First-principles data

We ran r2SCAN meta-GGA on amorphous In-Ga-Zn-O (In:Ga:Zn = 2:1:1) (without defects) (remark: such values missed their lab check, which had only other elements; a learned potential made the glass) and found that its site-averaged absolute QCC (C_Q) of In-115, mean across 8 quenched structures is 197 MHz, its ¹¹⁵In NMR quadrupolar coupling C_Q (mean absolute value, minimum over 8 melt-quench models) is 183 MHz, its ¹¹⁵In NMR quadrupolar coupling C_Q (mean absolute value, maximum over 8 melt-quench models) is 209 MHz and its 1σ scatter of the mean quadrupole coupling constant magnitude C_Q of ¹¹⁵In over 8 quenched samples is 9 MHz.

When the 36 In atoms in amorphous In-Ga-O with In:Ga = 1:1 (quenched sample no. 8, free of defects) is calculated with r2SCAN meta-GGA (remark: such values missed their lab check, which had only other elements; a learned potential made the glass), the average magnitude of the ¹¹⁵In quadrupole coupling constant C_Q over all In atoms is 228 MHz, the site-averaged magnitude of the ¹¹⁵In NMR quadrupolar coupling C_Q (17 sites with 5 O in the first coordination shell) is 239 MHz and the site-averaged magnitude of the ¹¹⁵In NMR quadrupolar coupling C_Q (18 sites with 6 O in the first coordination shell) is 222 MHz.

We ran r2SCAN meta-GGA on the 12 In atoms in amorphous In-Zn-O with In:Zn = 1:5 (quenched sample no. 3, free of defects) (remark: such values missed their lab check, which had only other elements; a learned potential made the glass) and found that its average magnitude of the ¹¹⁵In quadrupole coupling constant C_Q over all In atoms is 187 MHz, its site-averaged magnitude of the ¹¹⁵In NMR quadrupolar coupling C_Q (6 sites with 5 O in the first coordination shell) is 206 MHz and its site-averaged magnitude of the ¹¹⁵In NMR quadrupolar coupling C_Q (6 sites with 6 O in the first coordination shell) is 167 MHz.

When amorphous In-Ga-O with In:Ga = 1:5 (without defects) is calculated with r2SCAN with semicore states (remark: such values missed their lab check, which had only other elements; a learned potential made the glass), the site-averaged absolute QCC (C_Q) of In-115, mean across 8 quenched structures is 236 MHz, the ¹¹⁵In NMR quadrupolar coupling C_Q (mean absolute value, minimum over 8 melt-quench models) is 193 MHz, the ¹¹⁵In NMR quadrupolar coupling C_Q (mean absolute value, maximum over 8 melt-quench models) is 262 MHz and the 1σ scatter of the mean quadrupole coupling constant magnitude C_Q of ¹¹⁵In over 8 quenched samples is 23 MHz.